NH3 precursor or reactant on an unpassivated cubic TaN (100) surface, distorted, coverage 0.65 per nm², intact by rev-vdW-DF2 (remark: the thin slab distorts; the surface is metastable, as it has a lower form) => shortest bond length between an N atom of the adsorbate and an Ta atom of the surface 2.28 Å